[LAK on r²SCAN geometries] a-InGaZnO4 (low density, 4.75 g/cc), H atom (of a hydroxyl; nearest O at 0.964 and 3.07 Å; its O has Ga at 1.87 Å (which has 4 O), In at 2.21 Å (6 O)) at interstitial H (charge +1; as a hydroxyl; nearest metals Ga at 2.4 Å, In at 2.7 Å, Ga at 3.3 Å, Zn at 3.5 Å and Ga at 3.7 Å) (remark: such values missed their lab check, which had only other elements; a learned potential made the glass): quadrupole coupling C_Q of ²H = 0.308 MHz, field-gradient asymmetry η = 0.08